Calculated properties

PBEsol predicts that Bi diffusion within the Σ5 symmetric tilt grain boundary with (210) boundary plane and [001] tilt axis in fcc Ir (remark: the same calculation in r2SCAN missed its lab check) has an activation energy including any defect formation (along [001]) of 3.35 eV, an activation energy including any defect formation (along [1-20]) of 3.74 eV, an activation energy in the easiest direction minus the bulk's of -0.49 eV and an activation energy in the easiest direction minus the bulk's, plus the segregation energy of -2.95 eV.

RPBE predicts that B diffusion along the Σ9 (221)[1-10] symmetric tilt grain boundary in fcc Rh (remark: the same calculation in r2SCAN missed its lab check) has an activation energy including any defect formation (along [1-10]) of 0.34 eV, an activation energy including any defect formation (along [11-4]) of 2.18 eV, an activation energy in the easiest direction minus the bulk's of -1.70 eV and an activation energy in the easiest direction minus the bulk's, plus the segregation energy of -2.62 eV.